DFT results

Calculations on Sc3RhGa2AlSn2 in Amm2, No. 38 with r²SCAN yield a permittivity at 633 nm (ε1) of 6.2 and a permittivity at 633 nm (ε2) of 22. Calculations on Li7Ge2 in Cmmm, No. 65 with r²SCAN yield a permittivity at 633 nm (ε1) of 8.6 and a permittivity at 633 nm (ε2) of 21. Calculations on Nb6NiGa2 in P-62m with r²SCAN yield an interband ε2 (0.5 eV) of 57, an interband ε2 (0.75 eV) of 54, an interband ε2 (1 eV) of 46, an interband ε2 (1.25 eV) of 43, an interband ε2 (1.5 eV) of 36 and an interband ε2 (2 eV) of 29. With r²SCAN, we obtain for RhIr2InB in P4/mmm, No. 123 a mean Bader charge (Rh) of -0.17 e, a mean Bader charge (Ir) of -0.47 e, a mean Bader charge (In) of 1.03 e and a mean Bader charge (B) of 0.07 e. With r2SCAN+rVV10 shifted to the HSE06 gap, we obtain for C8H8Ag2N6O7S in Cc, No. 9 an onset of direct absorption at 1 per μm of 3.22 eV, a theoretical onset above band gap of 0.01 eV, an onset of direct absorption at 10 per μm of 3.35 eV, a direct absorption at 589 nm of 0.00 per μm and an efficiency of an ideal solar cell 0.5 μm thick by direct absorption of 2.7 %. With r²SCAN, we obtain for La2Y3Co in P-1, No. 2 a field gradient Vzz (Co) of -4.29 ×10²¹ V/m², a field gradient's asymmetry (Co) of 0.84, a quadrupole coupling size (Co) of 43.6 MHz and a highest NQR line (Co) of 8.63 MHz. Calculations on Cs2YAgAt6 in Fm-3m, No. 225 with r2SCAN+rVV10 yield a mean Bader basin volume (Cs) of 44.6 Å³, a mean Bader basin volume (Y) of 16.5 Å³, a mean Bader basin volume (Ag) of 20.9 Å³ and a mean Bader basin volume (At) of 56.1 Å³. Calculations on Bi2ZnCrO6 in P1, No. 1 with r2SCAN+U yield an elastic constant (C44) of 47.3 GPa, an elastic constant (C55) of 48.8 GPa, an elastic constant (C66) of 24.0 GPa, an elastic constant (C14) of -25.6 GPa, an elastic constant (C15) of -9.7 GPa and an elastic constant (C16) of -7.8 GPa. Calculations on Sc5MgAs6 in C2/m with r²SCAN yield a nearest neighbours (Sc–As) of 2.72 Å and a nearest neighbours (Mg–As) of 2.77 Å. Calculations on ZrTcSb in I4/mmm with r²SCAN yield a quadrupole coupling size (Tc) of 18.5 MHz, a highest NQR line (Tc) of 3.05 MHz, a field gradient Vzz (Sb) of -3.83 ×10²¹ V/m², a field gradient's asymmetry (Sb) of 0.00, a quadrupole coupling size (Sb) of 50.3 MHz and a highest NQR line (Sb) of 15.1 MHz. Calculations on Ni2Pt in C2/m with r²SCAN yield a magnetisation of 0.65 T and a spin polarisation at Fermi level of -75 %. With r2SCAN+rVV10 shifted to the HSE06 gap, we obtain for K2Li2TiSe4 in I-42m, No. 121 a refractive index at 589 nm (across c) of 2.09 and a refractive index at 589 nm (along c) of 2.03. Calculations on C12H19N3O4 in Pc, No. 7 with r2SCAN+rVV10 yield a mean Bader basin volume (C) of 9.1 Å³, a mean Bader basin volume (H) of 5.6 Å³, a mean Bader basin volume (O) of 17.0 Å³ and a mean Bader basin volume (N) of 11.7 Å³. Calculations on Ti2Ni9Pt in P4/mmm, No. 123 with r²SCAN yield a states at Fermi level with spin-orbit coupling of 0.83 per eV per atom and a cohesive energy with spin-orbit coupling of 4.92 eV/atom. Calculations on YNiAs in P-6m2 with r²SCAN yield a resistivity times mean free path along worst axis of 16.7 ×10⁻¹⁶ Ω m². Calculations on BaPF in Cmcm, No. 63 with r²SCAN yield a mean Bader charge (Ba) of 1.56 e, a mean Bader charge (P) of -0.70 e and a mean Bader charge (F) of -0.85 e. With r2SCAN+rVV10, we obtain for NiSc7I12 in R-3 a net magnetic moment of 0.0 μB per atom. With r2SCAN+rVV10, we obtain for K8BeZr6Cl20 in Fm-3m, No. 225 a nearest neighbours (Be–Zr) of 2.33 Å, a nearest neighbours (Zr–Cl) of 2.60 Å and a nearest neighbours (K–Cl) of 2.93 Å. With r2SCAN+U, we obtain for CeP5O14 in Pmna, No. 53 an electron density of states mass of 27 m_e, an effective density of conduction states at 300 K of 3.6e+21 per cm³, a distance to the next conduction band of its spin of 0.00 eV, a distance to the conduction bottom of the other spin of 0.87 eV, a hole density of states mass of 26 m_e and an effective density of valence states at 300 K of 3.3e+21 per cm³. With HSE06, we obtain for KPuVO5 in C2/c, No. 15 a theoretical least direct gap of 2.64 eV. Calculations on MgPd4 in I4/m, No. 87 with r²SCAN yield a resistivity times mean free path along worst axis of 16.1 ×10⁻¹⁶ Ω m². With r²SCAN, we obtain for KTb(SeO4)2 in P-3, No. 147 a volume of 17 Å³ per atom. Calculations on Rh2AuAl in P4/mmm with r²SCAN yield a field gradient Vzz (Rh) of 2.30 ×10²¹ V/m², a field gradient's asymmetry (Rh) of 0.00, a field gradient Vzz (Al) of -0.09 ×10²¹ V/m², a field gradient's asymmetry (Al) of 0.00, a quadrupole coupling size (Al) of 0.321 MHz and a highest NQR line (Al) of 0.096 MHz. With r2SCAN+rVV10, we obtain for AgPtTe4 in C2/m, No. 12 a mean Bader basin volume (Ag) of 19.8 Å³, a mean Bader basin volume (Pt) of 20.9 Å³ and a mean Bader basin volume (Te) of 28.3 Å³.